Computed values

Ni7SnAl4 (No. 164); HSE06; near-Fermi-level density of states (DOS, window half-width ≈ 0.4 eV) 0.329 states/eV per atom
TaS2 (Pa-3); r²SCAN+D3(BJ); near-Fermi-level density of states (DOS, window half-width ≈ 0.4 eV) 0.816 states/eV per atom; total energy with respect to the P-6m2 structure 424.3 meV atom⁻¹
TiWS2Se2 (No. 164), under biaxial strain of +0.5% in the (0001) plane; rVV10; near-Fermi-level density of states (DOS, window half-width ≈ 0.4 eV) 0.312 states/eV per atom; energy relative to the unstrained structure 0.657 meV atom⁻¹; average in-plane normal stress (+ tensile, − compressive) 1.005 GPa
Ti2FeIr2PdZnGa (No. 24), uniaxial strain ∥ [100]: +1.2%; HSE06; near-Fermi-level density of states (DOS, window half-width ≈ 0.4 eV) 0.334 states/eV per atom; spin polarization around the Fermi energy 9.16 %; maximum local spin moment 2.666 μB
LaCu2O4 (No. 88); HSE06; near-Fermi-level density of states (DOS, window half-width ≈ 0.4 eV) 0.119 states/eV per atom; spin polarization around the Fermi energy 100 %; maximum local spin moment 0.484 μB
CaLa3Au2Si2 (No. 1); r²SCAN; near-Fermi-level density of states (DOS, window half-width ≈ 0.4 eV) 0.687 states/eV per atom
Co6NiSn2Si2 (P3m1), on the lattice of Co6NiGe2Si2; mBEEF; near-Fermi-level density of states (DOS, window half-width ≈ 0.4 eV) 0.571 states/eV per atom; spin polarization around the Fermi energy -16.12 %; maximum local spin moment 1.501 μB
MoSn3S6Se2 (No. 12); LDA; near-Fermi-level density of states (DOS, window half-width ≈ 0.4 eV) 0.559 states/eV per atom